r2SCAN+rVV10//rev-vdW-DF2 gives CH3CH* dissociation to CH3C* + H* at the (10-15) surface of ruthenium (remark: not checked against measurements) a ΔE_rxn (species adsorbed separately) of -0.66 eV.